Q: What does HSE give for ordered PbZr$_{0.5}$Ti$_{0.5}$O$_{3}$ (space group P4mm) (+2.4% (001) biaxial strain)?
A: The calculated smallest direct gap is 3.175 eV.

In the lab, AlN (P63mc) shows a band gap of 6.2 eV (wurtzite, 300 K, direct).
Task: estimate the LDA result for w-aluminum nitride.
Answer: calculated smallest direct gap 4.374 eV

Q: What does LDA give for Mg$_{3}$Hf$_{3}$Tl$_{2}$ (space group Amm2)?
A: The density of states within about 0.2 eV of the Fermi level is 0.625 states/eV per atom.

Q: What does MACE-MPA-0 (machine-learned potential) give for CrMn$_{5}$GaGe (space group Amm2) (remark: doubtful: it relaxed to a cell whose proportions differ from the given one's by over 8%)?
A: The volume is 12.3 Å³/atom.